BaCa2Mg9 in C2/m, tin atom occupying a magnesium lattice site (site 2 of 3), 1 in 27 | PBEsol | average DOS within approximately ±0.4 eV of the Fermi level 0.621 states/eV per atom
Au3In in Pm-3m | PBEsol (remark: doubtful) | average DOS within approximately ±0.4 eV of the Fermi level 0.346 states/eV per atom
GaMnNiRh in F-43m | PBEsol | average DOS within approximately ±0.4 eV of the Fermi level 0.585 states/eV per atom | near-EF spin polarization -12.86 % | maximum local spin moment 3.476 μB
Ti6CoCu5 in Cmm2 | r2SCAN+rVV10 | average DOS within approximately ±0.4 eV of the Fermi level 0.720 states/eV per atom
Al2Ni3Pt4 in C2/m | PBEsol | average DOS within approximately ±0.4 eV of the Fermi level 1.007 states/eV per atom
NiSe6Ta2, bromine atom occupying a selenium lattice site (site 2 of 3) in a sheet, 1 in 18 | HISS | average DOS within approximately ±0.4 eV of the Fermi level 0.110 states/eV per atom
Te4Ti5 in I4/m | LDA | average DOS within approximately ±0.4 eV of the Fermi level 0.933 states/eV per atom
kotulskite (palladium monotelluride) | MS-PBEl | average DOS within approximately ±0.4 eV of the Fermi level 0.489 states/eV per atom
Au7In6Sb2 in P-3m1, neutral interstitial oxygen, 45-atom cell | r²SCAN | average DOS within approximately ±0.4 eV of the Fermi level 0.340 states/eV per atom
IrNb6W in Amm2, tin atom occupying a niobium lattice site (site 2 of 4), 16.7% Sn | HSE06 | average DOS within approximately ±0.4 eV of the Fermi level 0.543 states/eV per atom
In3MgPd4 in I4/mmm, neutral magnesium vacancy, 32-atom cell | r2SCAN+D3(BJ)-ATM | average DOS within approximately ±0.4 eV of the Fermi level 0.354 states/eV per atom
W3CrCN3 in P3m1, neutral Cr-on-W antisite (site 2 of 3), 32-atom cell | HSE06 | average DOS within approximately ±0.4 eV of the Fermi level 0.428 states/eV per atom
As2Ni4Sc in P42/mnm | PBEsol | average DOS within approximately ±0.4 eV of the Fermi level 0.723 states/eV per atom
AgTi2 in I4/mmm, zinc atom occupying a titanium lattice site, 1 in 18 | LDA | average DOS within approximately ±0.4 eV of the Fermi level 0.786 states/eV per atom
C2HfN3Ti4 in R3m, neutral carbon vacancy (next to 6 Ti), 40-atom cell | r²SCAN | average DOS within approximately ±0.4 eV of the Fermi level 0.331 states/eV per atom
CLaZn in C2/m | r2SCAN+SOC | average DOS within approximately ±0.4 eV of the Fermi level 0.662 states/eV per atom
WAs2 (tungsten diarsenide) in C2/m, neutral interstitial gold, 36-atom cell | PBEsol | average DOS within approximately ±0.4 eV of the Fermi level 0.381 states/eV per atom
AgC8Ti7 in P4/mmm, far pair | r²SCAN | average DOS within approximately ±0.4 eV of the Fermi level 0.215 states/eV per atom | pair interaction energy (negative = attractive) -0.281 eV
AsLa6Sb2Te3 in P-1, neutral arsenic-on-antimony antisite defect, 36-atom cell | HSE06 | average DOS within approximately ±0.4 eV of the Fermi level 0.351 states/eV per atom
Pb3Zr5 in P63/mcm, neutral lead vacancy, 32-atom cell | HSE06 | average DOS within approximately ±0.4 eV of the Fermi level 0.542 states/eV per atom
Mo4Rh5W in P4/mmm, palladium atom occupying a rhodium lattice site (site 3 of 3), 20% Pd | optPBE-vdW | average DOS within approximately ±0.4 eV of the Fermi level 0.744 states/eV per atom
Mg13Co in C2/m, neutral Mg vacancy (site 2 of 5), 28-atom cell | LDA | average DOS within approximately ±0.4 eV of the Fermi level 0.446 states/eV per atom
Ga3In3P2Sb4 in Cm | optB88-vdW | average DOS within approximately ±0.4 eV of the Fermi level 0.120 states/eV per atom
C3NSc8 in R-3m, neutral carbon vacancy, 24-atom cell | r²SCAN | average DOS within approximately ±0.4 eV of the Fermi level 0.714 states/eV per atom